Calculated properties

* potassium lanthanum chloride (KLaCl4) [R-3m], neutral V(Cl) defect (4-fold site), 24-atom cell, chemical potentials of the pure elements: GGA-PBE defect formation enthalpy ΔHf 4.12 eV
* AuSn2 intermetallic [Pbca], neutral Sn(Au) defect, Sn-rich case, periodic cell with 24 atoms: LAK (remark: doubtful: it includes the strain energy of another functional's geometry) defect formation enthalpy ΔHf 2.10 eV
* tin oxide (SnO), neutral V(Sn) defect in a sheet, O-rich case, periodic cell with 36 atoms: r²SCAN (remark: doubtful: it includes the strain energy of another functional's geometry) defect formation enthalpy ΔHf 0.62 eV
* SnGe2S3 [P3m1], neutral V(Ge) defect (site 1 of 2), 24-atom cell, chemical potentials of the pure elements: DFT-LDA defect formation enthalpy ΔHf 0.71 eV
* Si3Ge3N8 [Pm], neutral V(Si) defect (site 1 of 3), 28-atom cell, chemical potentials of the pure elements: r2SCAN+D3(BJ) (remark: doubtful: it includes the strain energy of another functional's geometry) defect formation enthalpy ΔHf 11.96 eV
* InAlAsSb [Pmm2], neutral Sb(Al) defect, 32-atom cell, chemical potentials of the pure elements: GGA-PBE defect formation enthalpy ΔHf 1.55 eV
* Te [C2], neutral V(Te) defect (site 1 of 2), in-plane strain: -2% biaxial, plane: (11-20), cell size: 24 atoms, μi = μi(pure element): PBE+D3 (remark: doubtful: it includes the strain energy of another functional's geometry) defect formation enthalpy ΔHf 0.58 eV
* rutile GeO2 [P4_2/mnm], neutral V(O) defect, Ge-rich case, periodic cell with 24 atoms: GGA-PBEsol defect formation enthalpy ΔHf 2.04 eV